Simulation summary

* AuPS<sub>2</sub> [Pm, monoclinic]: DFT-LDA enthalpy of formation -0.15 eV atom⁻¹
* Re<sub>2</sub>Mo<sub>3</sub>S<sub>7</sub>Te<sub>3</sub> [Cm, monoclinic]: r2SCAN+D3(BJ) enthalpy of formation -0.62 eV atom⁻¹
* In3Al2AsSb4 [I-4m2]: r2SCAN meta-GGA enthalpy of formation -0.27 eV atom⁻¹
* Au<sub>5</sub>Pd<sub>3</sub>Rh [Imm2, orthorhombic]: r2SCAN meta-GGA enthalpy of formation -0.01 eV atom⁻¹